Crystal & Space group & System & Theory & Result \\
\hline
W2Co3Cu & R-3m & on the lattice of Nb2Co3Cu & PET-OMat-S (machine-learned potential) & Hill-averaged shear modulus GH 97.27 GPa; isotropic Young's modulus in the Voigt–Reuss–Hill (VRH) scheme 251.6 GPa; elastic constant C11 333.9 GPa; elastic constant C12 137.8 GPa; elastic constant C13 134.3 GPa; elastic constant C33 345.0 GPa \\
TaRuCoGa & F-43m & +1% biaxial strain in the (111) plane & r²SCAN & net magnetic moment μ 0.25 Bohr magnetons per atom \\
Pt3Cu5 & Cmmm & - & PET-MAD-S 1.6 (machine-learned potential) & Hill-averaged shear modulus GH 64.89 GPa; isotropic Young's modulus in the Voigt–Reuss–Hill (VRH) scheme 173.3 GPa; Poisson's ratio (Hill) 0.336; aggregate compressional wave velocity VP 4.285 km s⁻¹; shear sound speed (polycrystalline) 2.131 km s⁻¹; Debye characteristic temperature from elastic data 301.9 K \\
VMoSiC3 & P3m1, trigonal & - & HSE12s & theoretical bandgap energy 0.00 eV \\